An O atom (neighbours In at 2.10 Å (which has 6 O), In at 2.11 Å (5 O), Zn at 2.14 Å (4 O), In at 2.18 Å (4 O); 2.7 Å from the defect) at an O vacancy (charge 0; the missing O was bonded to 3 In and 1 Zn; nearest metals Zn at 1.9 Å, In at 2.0 Å, In at 2.1 Å, In at 2.3 Å and In at 3.7 Å) in a-InGaZnO (In:Ga:Zn = 4:1:1) (1 eV smearing, energy calibration from the experimental ZnO peak position) was studied in LAK with a full core hole on r2SCAN geometries (remark: such values missed their lab check; a learned potential made the glass; it may ionize in a larger cell), where its O K-edge XANES onset energy at σ = 0.25 Mb equals 530.55 eV, its E_centroid (O K-edge XAS, 528–548 eV) equals 538.23 eV, its O K-edge XANES peak energy (peak 1 of 4) equals 533.0 eV, its O K-edge XAS peak position (peak 2 of 4) equals 538.0 eV, its hν at O K-edge XAS peak 3 of 4 equals 540.2 eV and its oxygen K-edge absorption peak energy (4th of 4 peaks) equals 543.4 eV.

Within LAK with a full core hole on r2SCAN geometries, an O atom (neighbours Zn at 1.96 Å (which has 4 O), Zn at 2.02 Å (5 O), In at 2.13 Å (6 O), In at 2.16 Å (6 O)) in amorphous In-Ga-Zn oxide (In:Ga:Zn = 5:1:3) (defect-free, quenched sample 2, 1 eV broadening, energy scale calibrated to ZnO's measured peak) (remark: such values missed their lab check; a learned potential made the glass) is found to have an O K-edge XANES onset energy at σ = 0.25 Mb of 531.91 eV, an E_centroid (O K-edge XAS, 528–548 eV) of 538.41 eV, an O K-edge XANES peak energy (peak 1 of 2) of 535.3 eV and an O K-edge XAS peak position (peak 2 of 2) of 537.4 eV.